DFT results

crystal, symmetry, system, method, remark, result
monoclinic O9Pb3Ti2Zr, Pm, -, MACE-MPA-0 (machine-learned potential), -, bulk elastic modulus 66 GPa
orthorhombic H2ILiO, Cmcm, -, PBEsol, -, CBM effective mass 0.32 m0
rock-salt tantalum(IV) carbide, Fm-3m, -1.6% biaxial strain in the (001) plane, WC, -, DOS near EF (about ±0.2 eV) 0.313 states/eV per atom; average band velocity magnitude at EF 9.549 10⁵ m/s
rock-salt titanium(III) nitride, Fm-3m, -, SCAN, -, DOS near EF (about ±0.2 eV) 0.404 states/eV per atom; average band velocity magnitude at EF 7.397 10⁵ m/s
Ca3In2, P4/mbm, -, PBE, -, lowest zone-center optical phonon frequency (negative if imaginary) 60.60 1/cm
In5Ga3Se8, P3m1, -, LDA, -, theoretical direct band gap 0.195 eV
hexagonal B3Co4Fe3Y2, P6/mmm, -, PBE, -, lattice parameter a 5.032 Å; c 12.91 Å
orthorhombic Cd3PSb, Cmme, -, RPBE, doubtful: it relaxed to a cell whose proportions differ from the given one's by over 8%, DOS near EF (about ±0.2 eV) 0.319 states/eV per atom
orthorhombic Al2Ga, Immm, -, PBE, -, DOS near EF (about ±0.2 eV) 0.398 states/eV per atom; average band velocity magnitude at EF 13.35 10⁵ m/s
orthorhombic ClH2LiO, Cmcm, "+1.5% biaxial strain in the (100) plane, other dimensions held", PBE, doubtful, harmonic average of the effective mass of holes over crystal directions 1.772 m0
TaNb3As2Sb2, Cm, -, MACE-MPA-0 (machine-learned potential), -, cell volume per atom 19.5 Å³/atom
orthorhombic BiHf2KO6, Amm2, -, PBEsol, -, CBM effective mass 1.07 m0